Simulation summary

Compound	Space group	Method	C11 [GPa]	C12 [GPa]	C13 [GPa]	C22 [GPa]	C23 [GPa]	C33 [GPa]
Sr4Ga(CN2)N3	P21/c	r²SCAN	139	38.9	44.4	114	48.4	109
monoclinic Y₂Fe₂C₃	C2/m, no. 12	r²SCAN	184	70.1	85.9	221	118	269